Computed values

| crystal | symmetry | case | theory | result |
|---|---|---|---|---|
| intermetallic Ru3Al | Fm-3m | on the lattice of Cu3Al | DFT (PBEsol) | average nearest-neighbour interatomic distance 2.497 Å; mean distance between the ruthenium site and the 8 closest atoms 2.497 Å |
| hafnium nitride HfN | P63/mmc | on the lattice of NbN | DFT (PBEsol) | average nearest-neighbour interatomic distance 2.194 Å; mean distance between the hafnium site and the 6 closest atoms 2.194 Å |
| ordered Sc0.5Ga0.5N | P3m1 | on the lattice of ScInN2 | DFT (PBEsol) | average nearest-neighbour interatomic distance 2.069 Å; mean distance between the gallium site and the 4 closest atoms 2.098 Å |
| SrFBr | P4/nmm | on the lattice of SrFCl | DFT (PBEsol) | average nearest-neighbour interatomic distance 2.664 Å; mean distance between the bromine site and the 13 closest atoms 3.261 Å |